DFT results

VMo4Si3 (110) [#140] / RPBE / ΔE_ads of undissociated H2 at the RPBE level -0.29 eV
Ti3Ni7 [C2/m], (510) surface / RPBE / ΔE_ads of undissociated H2 at the RPBE level -0.10 eV
Zr2PtSi2 (121) [#71] / RPBE / ΔE_ads of undissociated H2 at the RPBE level -0.18 eV